Pd₅Ba₂Sb₄ (space group #69) by r2SCAN+rVV10 → real part ε1 of the complex permittivity for 633 nm light 0.82, optical dielectric constant (imaginary part, 633 nm) 13
SnP₂ (space group #205) by DFT-r2SCAN → real part ε1 of the complex permittivity for 633 nm light 20, optical dielectric constant (imaginary part, 633 nm) 17
MgLaSiH (space group #129) by DFT-r2SCAN → real part ε1 of the complex permittivity for 633 nm light 13, optical dielectric constant (imaginary part, 633 nm) 23
ZnCuAgGeTe₄ (space group #82) by r2SCAN+rVV10 → real part ε1 of the complex permittivity for 633 nm light 8.6, optical dielectric constant (imaginary part, 633 nm) 4.0
In₅Pd₂Sr (space group #71) by DFT-r2SCAN → real part ε1 of the complex permittivity for 633 nm light -14, optical dielectric constant (imaginary part, 633 nm) 21
ZrScY₂O (space group #123) by DFT-r2SCAN → real part ε1 of the complex permittivity for 633 nm light -1.4, optical dielectric constant (imaginary part, 633 nm) 15
LaIrI (space group P-3m1) by r2SCAN+rVV10 → real part ε1 of the complex permittivity for 633 nm light 8.5, optical dielectric constant (imaginary part, 633 nm) 8.1
Ca5CdPb3 (space group P63/mcm) by DFT-r2SCAN → real part ε1 of the complex permittivity for 633 nm light 1.5, optical dielectric constant (imaginary part, 633 nm) 16